Computed values

HfO2 (space group P42/nmc) by DFT-PBE (remark: doubtful: it includes the strain energy of another functional's geometry) => energy relative to the P21/c structure 60.08 meV/atom